Computed values

rev-vdW-DF2 predicts that the Hf precursor TDMAH adsorbed on a bare (0001)-oriented Ru substrate (0.99 intact molecules per nm²) (remark: the same calculation in r2SCAN+rVV10 missed its lab check) has an E_ads (negative for stable adsorption) of -3.34 eV.
optB88-vdW//rev-vdW-DF2 gives AlI₃ on Al-terminated Al₃Ti(110) (remark: the same calculation in rev-vdW-DF2 missed its lab check; some starts fell apart, so it may be short-lived) an adsorption energy (negative values indicate binding) of -2.38 eV and a formation energy referenced to solid Al and gas-phase HI and H₂ of -5.33 eV.
rev-vdW-DF2//r²SCAN+rVV10 predicts that SiH₄ adsorbate on a free graphene layer (0.77 intact molecules per nm²) (remark: not checked against measurements) has an E_ads (negative for stable adsorption) of -0.21 eV.
rev-vdW-DF2//r²SCAN+rVV10 gives SiCl₄ on the chlorinated monoclinic HfO₂(1̄11) slab, terminal Cl at 2.3 nm⁻² and bridging Cl at 6.9 nm⁻² (0.76 intact molecules per nm²) (remark: not checked against measurements) an E_ads (negative for stable adsorption) of -0.33 eV.